[PBE0-D3(BJ)/SMD//B3LYP-D4] aqueous oxidation of the Si-H bond of SiH(SiH3)2-H (a cluster model of silicon) by H2O2 with HCl, 3 further explicit waters, etchant at 1 mol/L, its parts already together, one-step oxidation (remark: this method missed its lab check): Δ‡G at 25 °C (greatest increase from the reactants or any preceding local minimum) = 118.5 kJ mol⁻¹, base-10 logarithm of the per-bond Eyring rate in s⁻¹ at 25 °C and a pre-associated etchant concentration of 1 mol L⁻¹ = -8.0
[ωB97M-V/SMD//B3LYP-D4] SiH2(SiH3)-SiH3 + HF + H3O⁺ (aqueous Si–Si cleavage, Si cluster model), 3 further explicit waters, etchant at 1 mol/L, its parts already together, direct path with no adduct (remark: this method missed its lab check): Δ‡G at 25 °C (greatest increase from the reactants or any preceding local minimum) = 137.2 kJ mol⁻¹, base-10 logarithm of the per-bond Eyring rate in s⁻¹ at 25 °C and a pre-associated etchant concentration of 1 mol L⁻¹ = -11.2